First-principles data

| Crystal | Space group | System | Functional | Result |
|---|---|---|---|---|
| TiPtSe₃Te | P3m1 | - | DFT-LDA | calculated band gap 0.00 eV |
| LiZrRhPb | F4̄3m | - | BEEF-vdW | volume 17.9 Å³/atom |
| Sr4SeTe3 | Cmmm | on the lattice of Ba4SeTe3 | TASK | calculated smallest direct gap 3.548 eV |
| Ag₂AlGaSSe₃ | P1 | - | DFT-LDA | hole mass (harmonic mean over directions) 0.290 m_e |
| ZrGe | Cmcm | on the lattice of ZrSi | r²SCAN | lowest optical phonon at the zone centre (negative if imaginary) 113.0 cm⁻¹ |
| Ru₄NiPdAl₄ | Amm2 | -1.5% uniaxial strain along [001] | HSE | calculated band gap 0.00 eV |
| rhombohedral Ni₃C | - | +2% uniaxial strain along [11-20] | r2SCAN+rVV10 | volume 9.5 Å³/atom |
| BaGeTe2 | R-3m | - | WC | calculated band gap 1.33 eV |
| Pd2AuIn4 | C2/m | - | BLYP | density of states within about 0.2 eV of the Fermi level 0.424 states/eV per atom |
| AgSbSe | C2/m | - | DFT-LDA | density of states within about 0.2 eV of the Fermi level 0.206 states/eV per atom |
| BaB₂PbO₆ | R3̄ | - | HISS | volume 13.4 Å³/atom |
| In₃AlP₂As₂ | P3m1 | -1.5% uniaxial strain along [1-100] | HSE | calculated smallest direct gap 1.072 eV; energy relative to the unstrained cell 1.687 meV/atom; uniaxial stress, positive in tension -1.397 GPa |